We ran SCAN+rVV10 on triclinic RaI2Br2 [P1, no. 1] (remark: doubtful: it includes the strain energy of another functional's geometry) and found that its formation energy is -1.60 eV atom⁻¹. When a neutral Fe-on-Ni antisite (site 6 of 9) in Fe3Co3PdNi9 [Pm] (32-atom cell, from the pure elements) is calculated with PBEsol, the formation enthalpy is 0.11 eV. We ran r2SCAN0 on a neutral native H interstitial (H_i) in triclinic CsHSe [P-1, no. 2] (simulation box of 36 atoms) and found that its calculated HOMO-LUMO gap is 2.813 eV, its total magnetic moment per cell is 1 μB and its maximum spin magnetic moment on a single atom is 0.433 μB. We ran optB86b-vdW on a substitutional Ti impurity at the Ta site (TiTa) in tetragonal Ta2Ir2Au [P4/mbm, no. 127] (with 25% titanium) and found that its N(E) within ~0.4 eV of E_F is 0.610 states/eV per atom. We ran LDA on a neutral missing Cu atom (VCu) (next to 4 Al and 8 Pt) in tetragonal Pt3Cu2Al3 [P4mm, no. 99] (simulation box of 32 atoms) and found that its N(E) within ~0.4 eV of E_F is 0.379 states/eV per atom. We ran PBEsol on orthorhombic BeSiAs2 [Pmn21, no. 31] and found that its Debye temperature from elastic constants is 454.0 K. When a neutral Cu-on-Au antisite defect (CuAu) (11-fold site) in tetragonal Au7CuAl2 [I4/mmm, no. 139] (pure-element reservoirs, 30-atom supercell) is calculated with BEEF-vdW (remark: doubtful: it includes the strain energy of another functional's geometry), the formation enthalpy is 0.11 eV. When the (11-20) face of rhombohedral CdZn4Se4Te [R3m, no. 160] (thickness t = 4.1 Å) is calculated with SOGGA, the calculated smallest direct gap is 2.325 eV. We ran HSE06 on a substitutional As impurity at the O site (AsO) (next to 4 Sc) in monoclinic ScO2 [C2/m, no. 12] (1 out of 16) and found that its calculated largest gap near E_F is 1.831 eV, its calculated HOMO-LUMO gap is 1.831 eV, its total magnetic moment per cell is 1 μB and its maximum spin magnetic moment on a single atom is 0.172 μB. When tetragonal BaMgBi2 [P4/nmm, no. 129] is calculated with PBEsol, the cell volume per atom is 33.2 Å3/atom. When stibnite Sb2S3 [Pnma] is calculated with HSE06, the calculated largest gap near E_F is 1.820 eV and the calculated HOMO-LUMO gap is 1.820 eV. Experiment gives it a band gap of 1.78 eV (298 K, direct). We ran r2SCAN+D3(BJ) on a substitutional Mo impurity at the W site (MoW) (site 1 of 3) in trigonal TaW3Se7Te [P3m1, no. 156] (with 16.7% molybdenum) (remark: doubtful) and found that its total magnetic moment per cell is 1.674 μB. When a substitutional Na impurity at the Sr site (NaSr) in rhombohedral Sr2PtNiO6 [R-3, no. 148] (1 out of 6) is calculated with PBEsol, the N(E) within ~0.4 eV of E_F is 0.704 states/eV per atom. We ran r2SCAN+rVV10 on Sb substituting for Si (site 1 of 2) in Ti2SiMoC4 [P3m1] (1 in 6) and found that its N(E) within ~0.4 eV of E_F is 0.382 states/eV per atom. When triclinic Ti2Sn3Se10 [P-1, no. 2] is calculated with HSE06+D3(BJ), the N(E) within ~0.4 eV of E_F is 0.219 states/eV per atom. When the (010) face of monoclinic MgCu2SiSSe3 [Cm, no. 8] (thickness t = 7.9 Å) is calculated with HSE06, the mean nearest-neighbor separation is 2.268 angstrom, the height difference between the highest and lowest nuclei in the film is 8.204 angstrom and the shortest nearest-neighbor distance is 2.164 angstrom. We ran HSE06 on the (11-20) surface of Cr2TaNbC4 [R-3m] (4.6 Å film) and found that its N(E) within ~0.2 eV of E_F is 0.263 states/eV per atom, its spin polarisation near the Fermi level is 15.76 % and its maximum spin magnetic moment on a single atom is 2.198 μB. When a neutral In-on-Ga antisite defect (InGa) (site 1 of 3) in monoclinic InGa3Al2As6 [Pm, no. 6] (pure-element reservoirs, 48-atom supercell) is calculated with HSE06, the formation enthalpy is 0.24 eV. We ran rev-vdW-DF2 on a 2D sheet of monoclinic GaAlSe3 [C2/m, no. 12] (2 layers thick) and found that its calculated E_gap is 1.30 eV. When trigonal BaPdSbO6 [P312, no. 149] is calculated with r2SCAN, the incompressibility is 95 GPa. When a substitutional Cr impurity at the Mn site (CrMn) in tetragonal Sc2MnRh5B2 [P4/mbm, no. 127] (1 out of 4) is calculated with r2SCAN (remark: not the ground state), the substitution energy is 1.02 eV. When Ni substituting for Ti in L12 TiAl3 [Pm-3m] (11.1% Ni) is calculated with HSE06, the N(E) within ~0.4 eV of E_F is 0.348 states/eV per atom. We ran HSE06 on the (110) face of cubic CaLaZnIn [F-43m, no. 216] (thickness t = 5.3 Å) and found that its N(E) within ~0.2 eV of E_F is 0.435 states/eV per atom. We ran MS-PBEl on monoclinic Nb2W2S5Se3 [Cm, no. 8] and found that its N(E) within ~0.4 eV of E_F is 0.372 states/eV per atom.